DFT results

crystal; case; functional; remark; result
aqueous binding of SO₄²⁻ to [Ca(H₂O)₉]²⁺ yielding [Ca(SO₄)(H₂O)₇] + 2 H₂O; ligand, in any protonation state: sulfate; r²SCAN-D4/SMD//B3LYP-D4 with no outer waters; "the same calculation in ωB97M-V/SMD missed its lab check; the method's mean absolute error on like measurements is 10.1 log units"; log K for binding at 25 °C 10.7
interstitial hydrogen near the interface of amorphous SiO₂ on (-201) β-Ga₂O₃; 5.2 Å into the β-Ga2O3 from interface 1, bonded to 1 O at charge +1, bonded to 1 Ga at charge -1, Fermi level at the VBM of β-Ga2O3, against H2 molecules; r²SCAN; "one site in one model; not checked against measurements"; E_form(q = -1) 3.97 eV
isolated Mg adatom on clean, distorted cubic TaN(100); -; rev-vdW-DF2; "the same calculation in r2SCAN+rVV10 missed its lab check on metal adatoms; a soft, vacancy-free slab, unlike the real crystal"; ΔE_ads from the free atom (negative = exothermic) -1.057 eV
InGaZnO₄ (amorphous, low density, 5.24 g/cm³); "In atom (with a share of the trapped electrons; neighbours O at 2.06, 2.14 and 2.17 Å; nearest metal In at 2.84 Å; 1.57 Å from the defect) at an O vacancy with one H 4.2 Å away (charge -1; as H on metal; the missing O was bonded to 2 In and 1 Zn; the metals nearest to the vacant site are In at 1.6 Å, In at 1.8 Å, Zn at 2.2 Å, Zn at 2.6 Å and In at 3.4 Å)"; HSE06 on r²SCAN geometries; "such values missed their lab check, which had only other elements; a learned potential made the glass; metals trap two of the electrons, and in HSE06 such forms are almost never as stable as charge +1"; "¹¹⁵In NMR quadrupolar coupling parameter C_Q 315 MHz; electric-field-gradient (EFG) asymmetry η 0.29"
adsorbed titanium cluster of 6 atoms on clean monoclinic HfO₂(-111); unreacted with the surface; PBEsol; "the same calculation in r2SCAN+rVV10 missed its lab check; rests on an intact structure that is metastable against reacting with the surface; the flat form isn't level"; heaped or upright form energy, taken relative to the flat-lying form -1.34 eV
α-cristobalite SiO2(101) with 4.9 single silanols per nm²; "reaction O-H* + InMe2(dmp) → O-InMe(dmp)* + CH4 (first ligand exchange; dmp = 3-dimethylaminopropyl), 1.63 nm² cell"; r²SCAN+rVV10; -; "highest occupied level of the slab relative to the vacuum level after the reaction and removal of any gaseous product -5.90 eV; energy of the slab's lowest unoccupied state relative to the vacuum level after reaction and removal of any gas-phase product -0.86 eV; Δμ_z per cell (z outward, surface after the step minus surface before, any gaseous product removed) 0.84 e Å"
rock salt Zn0.67Mg0.33O with S on 4.17% of the anion sites; stress-free, one quasi-random Zn32Mg16O46S2 cell; r²SCAN; the same calculation in HSE06 missed its lab check; calculated bandgap energy (counting any defect levels) 2.21 eV
Si on C's site near the interface of nitrided SiO2 on the polar faces of 4H-SiC; 0.4 Å into the 4H-SiC from interface 2, the C face, (000-1), of 4H-SiC against nitrided SiO2, at a site bonded to 1 O + 3 Si, Fermi level at the VBM of 4H-SiC, against Si and graphite; HSE06; "one site in one model; includes a wider rearrangement of the stack; not converged with the cell's size; not checked against measurements"; E_form(q = +2) 0.24 eV